Calculated properties

Cs₂Te₅ (space group Cmcm) by r2SCAN+rVV10 -> hole mass in the heaviest direction 0.95 mₑ, holes' distance to the next band at their edge 0.28 eV, electrons' least distance to the next band, among the states near their edge 0.32 eV, holes' least distance to the next band, among the states near their edge 0.19 eV, complexity factor of the electrons 4.7